| Formula | Space group | Theory | Magnetization M [μB per atom] |
|---|---|---|---|
| Na4Si2As2O3 | P321, No. 150 | r²SCAN | 0.00 |
| Pd2LiF6 | C2/c, No. 15 | r²SCAN | 0.00 |
| Pt3As2P4 | Pbca, No. 61 | r²SCAN | 0.00 |
| TaHfLuO6 | C2/c, No. 15 | r²SCAN | 0.00 |
| Cu2ZnSiSe4 | Pmn21 | GGA-PBE | 0.00 |
| PtMg7SrBa | P4mm, No. 99 | r²SCAN | 0.00 |
| MnBaS3 | P63/mmc, No. 194 | r2SCAN+rVV10 | 0.00 |
| TaAu2RbSe4 | Ama2, No. 40 | GGA-PBE | 0.00 |
| CuLi2F4 | C2/m, No. 12 | r²SCAN | 0.00 |
| ScCdCsSe3 | Cmcm, No. 63 | r2SCAN+rVV10 | 0.00 |
| AuSr2AgO4 | C2/m, No. 12 | HSE06 | 0.00 |
| PbS | Ima2, No. 46 | GGA-PBE | 0.00 |
| GaOsZr | P-62m, No. 189 | GGA-PBE | 0.00 |
| AlCuNb | Imma, No. 74 | r²SCAN | 0.00 |
| ScAsO4 | I41/a, No. 88 | r²SCAN | 0.00 |
| Ba3Tl2O5Br2 | I4/mmm, No. 139 | HSE06 | 0.00 |
| Chevrel-phase Mo6NaSe8 | - | r²SCAN | 0.00 |
| In2MgSe4 | Fd-3m, No. 227 | r2SCAN+rVV10 | 0.00 |
| spinel CdY2S4 | Fd-3m, No. 227 | r2SCAN+rVV10 | 0.00 |
| NbTa2B3S2 | P3m1, No. 156 | r2SCAN+rVV10 | 0.00 |
| Mn3PtGe | P213 | r²SCAN | 2.40 |
| Sr2Ni2O5 | Amm2 | r2SCAN+U | 0.00 |
| PtLi2F6 | P42/mnm, No. 136 | r²SCAN | 0.00 |
| SnPbCs2I6 | R3, No. 146 | HSE06 | 0.00 |